According to DFT (r2SCAN), Ba3GeO5 [P4/mmm] has a magnetic moment per atom of 0.00 Bohr magnetons per atom.
At the DFT (r2SCAN) level, Li2PbS2 [P-3m1] shows a magnetic moment per atom of 0.00 Bohr magnetons per atom.
At the DFT (r2SCAN) level, GaAsO4 [P-1] shows a magnetic moment per atom of 0.00 Bohr magnetons per atom.
According to r2SCANh, Cs2Cd3OS3 [C2] has a magnetic moment per atom of 0.00 Bohr magnetons per atom.
At the r2SCAN+rVV10 level, InRh3Te2S3 [Pca21] shows a magnetic moment per atom of 0.00 Bohr magnetons per atom.
At the DFT (r2SCAN) level, Lu8Sc7In4HfN20 [R3m] shows a magnetic moment per atom of 0.00 Bohr magnetons per atom.
According to r2SCAN+rVV10, Sr3TaAs3O [Pnma] has a magnetic moment per atom of 0.00 Bohr magnetons per atom.
According to r2SCAN+U, NiRh3O8 [Fmmm] (remark: the magnetic order is undecided) has a magnetic moment per atom of 0.24 Bohr magnetons per atom.
According to DFT (r2SCAN), ReBeCN [P63mc] has a magnetic moment per atom of 0.00 Bohr magnetons per atom.
At the DFT (r2SCAN) level, Sc4N3Br [P63/mmc] shows a magnetic moment per atom of 0.00 Bohr magnetons per atom.
According to r2SCAN+rVV10, FrCu7 [C2/m] has a magnetic moment per atom of 0.00 Bohr magnetons per atom.
At the r2SCAN+rVV10 level, Zn3Ge5Te9 [P3m1] shows a magnetic moment per atom of 0.00 Bohr magnetons per atom.
At the DFT (r2SCAN) level, Ba2As7Br [P21/m] shows a magnetic moment per atom of 0.00 Bohr magnetons per atom.
At the DFT (r2SCAN) level, CaTaAsO6 [Pna21] shows a magnetic moment per atom of 0.00 Bohr magnetons per atom.
At the hybrid DFT (HSE06) level, CuV2O6 [C2/c] (remark: the magnetic order is undecided) shows a magnetic moment per atom of 0.00 Bohr magnetons per atom.
At the DFT (r2SCAN) level, RhSnF7 [Pnna] shows a magnetic moment per atom of 0.00 Bohr magnetons per atom.
According to DFT (PBEsol), Mo13C10 [Imm2] has a magnetic moment per atom of 0.00 Bohr magnetons per atom.
According to r2SCAN+rVV10, Ag3Ga4Se8 [P-4] has a magnetic moment per atom of 0.00 Bohr magnetons per atom.
At the DFT (r2SCAN) level, Zn2Al2Se5 [P21] shows a magnetic moment per atom of 0.00 Bohr magnetons per atom.
According to DFT (r2SCAN), SrNiO2 [C2/c] has a magnetic moment per atom of 0.00 Bohr magnetons per atom.
According to DFT (r2SCAN), Ag2Si2O5 [Ccc2] has a magnetic moment per atom of 0.00 Bohr magnetons per atom.
At the hybrid DFT (HSE06) level, Mg3V2O8 [P4332] shows a magnetic moment per atom of 0.00 Bohr magnetons per atom.
According to DFT (r2SCAN), Hf5O9F2 [P21] has a magnetic moment per atom of 0.00 Bohr magnetons per atom.
According to r2SCAN+U, PoO2 [Fm-3m] has a magnetic moment per atom of 0.00 Bohr magnetons per atom.
According to DFT (PBEsol), IrSi2 [C2/m] has a magnetic moment per atom of 0.00 Bohr magnetons per atom.
According to DFT (r2SCAN), Ti7N8 [R-3m] has a magnetic moment per atom of 0.00 Bohr magnetons per atom.
At the hybrid DFT (HSE06) level, RuGaAl [Fdd2] shows a magnetic moment per atom of 0.00 Bohr magnetons per atom.
At the r2SCAN+rVV10 level, Ag2MgSnS4 [I-4] shows a magnetic moment per atom of 0.00 Bohr magnetons per atom.
According to DFT (r2SCAN), Sr4In2N [I41/amd] has a magnetic moment per atom of 0.00 Bohr magnetons per atom.
According to r2SCAN+rVV10, Ba19Se21 [C2/m] has a magnetic moment per atom of 0.00 Bohr magnetons per atom.
At the DFT (r2SCAN) level, Fe2CoSn3 [Cmmm] shows a magnetic moment per atom of 1.11 Bohr magnetons per atom.
At the DFT (r2SCAN) level, Ni6RuPt5 [Pmmm] shows a magnetic moment per atom of 0.71 Bohr magnetons per atom.